r2SCAN+rVV10 run on Ba₃BAsS₇ in #62, (102) surface, terminated by 2 S, with Ba₂S₂ beneath finished: position of filled surface states above the valence band edge = 1.02 eV, offset of the empty surface band minimum below the bulk CBM = 0.28 eV, directionally averaged tensile surface stress = -0.2 N/m